[r²SCAN] TlPb3S4 (space group Pm-3m): net magnetization = 0.00 μB/atom
[PBEsol] Sc2Zn3Ge (space group R-3m): net magnetization = 0.00 μB/atom
[r²SCAN] LiMgIn4 (space group I4/mcm): net magnetization = 0.00 μB/atom
[vdW-DF3-opt2] ScTaS4 (space group P2/m): net magnetization = 0.00 μB/atom
[r²SCAN+rVV10] Hg2AsP2Br (space group C2/c): net magnetization = 0.00 μB/atom
[r²SCAN] Zr5Sn3S (space group P63/mcm): net magnetization = 0.00 μB/atom
[r²SCAN+D4] AgH3F4 (space group C2/m): net magnetization = 0.00 μB/atom
[r²SCAN] ZnGeN2 (space group Pmc21): net magnetization = 0.00 μB/atom
[r²SCAN] LuGaS2 (space group R3m): net magnetization = 0.00 μB/atom
[r²SCAN] SnS (space group P63/mmc): net magnetization = 0.00 μB/atom
[r²SCAN] LiFeAl2 (space group P4/mmm): net magnetization = 0.00 μB/atom
[r²SCAN] NaVO3 (space group P21/m): net magnetization = 0.00 μB/atom
[rev-vdW-DF2] BiTeI (space group R-3m): net magnetization = 0.00 μB/atom
[r²SCAN+rVV10] ScFeP (space group Pnma): net magnetization = 0.67 μB/atom
[r²SCAN+rVV10] Tl6ZnS4 (space group P63mc): net magnetization = 0.00 μB/atom
[r²SCAN+rVV10] SrBrCl (space group Pnma): net magnetization = 0.00 μB/atom
[rev-vdW-DF2] NbMo2ReTe8 (space group Pmm2): net magnetization = 0.00 μB/atom
[r²SCAN+rVV10] RbTa(PO4)2 (space group C2/m): net magnetization = 0.00 μB/atom
[r²SCAN] NaLi3(SO4)2 (space group P-3): net magnetization = 0.00 μB/atom
[r²SCAN+rVV10] PbHg2Br3Cl3 (space group R3): net magnetization = 0.00 μB/atom
[r²SCAN] AgScSe2 (space group R3m): net magnetization = 0.00 μB/atom
[r²SCAN] ZnB2S4 (space group I-4): net magnetization = 0.00 μB/atom
[r²SCAN] LuPt2Si (space group Pnma): net magnetization = 0.00 μB/atom
[vdW-DF-cx] TlHS (space group Pmc21): net magnetization = 0.00 μB/atom